Task: estimate the rev-vdW-DF2 result for titanium vanadium germanide (TiVGe) [No. 46].
Answer: near-Fermi-level density of states (DOS, window half-width ≈ 0.2 eV) 0.820 states/eV per atom

Task: estimate the r²SCAN result for tin carbide (Sn7C) [No. 215] (shear strain of +4.5% between the [001] and [110] directions).
Answer: near-Fermi-level density of states (DOS, window half-width ≈ 0.2 eV) 0.300 states/eV per atom, E(ε) − E(0) 4.965 meV/atom and shear stress τ 1.217 GPa

Q: What does rMS-RPBEl give for tantalum tungsten nitride (TaWN2) [No. 31]?
A: The near-Fermi-level density of states (DOS, window half-width ≈ 0.2 eV) is 0.468 states/eV per atom.

Task: estimate the r²SCAN result for Hf4Mo [I4/m].
Answer: near-Fermi-level density of states (DOS, window half-width ≈ 0.2 eV) 1.129 states/eV per atom, Hill shear modulus 36.71 GPa, Young's modulus E in the Hill approximation 99.33 GPa, elastic modulus C11 139.7 GPa, elastic modulus C12 107.4 GPa and elastic modulus C13 75.76 GPa

Task: estimate the HSE06 result for TiRh2In intermetallic [No. 123].
Answer: near-Fermi-level density of states (DOS, window half-width ≈ 0.2 eV) 0.409 states/eV per atom and mean Fermi velocity ⟨vF⟩ 4.969 10⁵ m/s

Q: What does LDA give for Mg2PbGeBi4 [No. 82]?
A: The near-Fermi-level density of states (DOS, window half-width ≈ 0.2 eV) is 0.111 states/eV per atom.

Task: estimate the HSE06 result for YZnGa2Al4 intermetallic [No. 123].
Answer: near-Fermi-level density of states (DOS, window half-width ≈ 0.2 eV) 0.387 states/eV per atom

Task: estimate the optB86b-vdW result for Mo3In intermetallic [No. 65].
Answer: near-Fermi-level density of states (DOS, window half-width ≈ 0.2 eV) 0.663 states/eV per atom and mean Fermi velocity ⟨vF⟩ 4.861 10⁵ m/s

Q: What does r²SCAN give for ThSi2-type YSi2 [No. 141] ((001) biaxial strain, ε = +1%)?
A: The near-Fermi-level density of states (DOS, window half-width ≈ 0.2 eV) is 0.429 states/eV per atom, the E(ε) − E(0) is 1.056 meV/atom and the mean in-plane stress σ∥ (positive = tensile) is 0.710 GPa.

Q: What does r²SCAN give for Y3Rh2Ag [P4/mmm] (-1.5% biaxial strain in the (001) plane) (remark: doubtful)?
A: The near-Fermi-level density of states (DOS, window half-width ≈ 0.2 eV) is 0.710 states/eV per atom and the E(ε) − E(0) is 4.555 meV/atom.

Task: estimate the MS-B86bl result for hafnium zirconium tin carbide (Hf3ZrSn2C2) [No. 156].
Answer: near-Fermi-level density of states (DOS, window half-width ≈ 0.2 eV) 0.369 states/eV per atom

Q: What does HISS give for hafnium aluminum silicide (HfAlSi) [No. 153]?
A: The near-Fermi-level density of states (DOS, window half-width ≈ 0.2 eV) is 0.507 states/eV per atom.

Q: What does LDA+SOC give for Sc3AuIn2Al3 intermetallic [No. 189]?
A: The near-Fermi-level density of states (DOS, window half-width ≈ 0.2 eV) is 0.458 states/eV per atom.

Task: estimate the OFR2 result for yttrium nickel boride (YNiB2) [No. 38] (P = 6 GPa).
Answer: near-Fermi-level density of states (DOS, window half-width ≈ 0.2 eV) 0.641 states/eV per atom and mean Fermi velocity ⟨vF⟩ 2.675 10⁵ m/s

Q: What does r²SCAN+D3(BJ) give for CdLa3O [Pm-3m] (+2% uniaxial strain along [110]) (remark: doubtful)?
A: The near-Fermi-level density of states (DOS, window half-width ≈ 0.2 eV) is 0.620 states/eV per atom.

Task: estimate the mBEEF result for zirconium vanadium copper nitride (ZrV2CuN) [No. 123] (at the lattice parameters of ZrTi2CuN).
Answer: near-Fermi-level density of states (DOS, window half-width ≈ 0.2 eV) 0.685 states/eV per atom